DFT results

P21/c ZrO₂ with 6.25% of the cations replaced by Nd, charge-balanced by O vacancies at 1.56% site concentration (coherent with the (001) plane of the polar phase at -2% biaxial strain, in its own most stable orientation, one SQS supercell (Zr₃₀Nd₂O₆₃)) was studied in r²SCAN+rVV10, where its mean Bader charge on Nd atoms equals 2.19 e, its mean Bader charge on Zr atoms equals 2.67 e and its mean Bader charge on O atoms equals -1.34 e.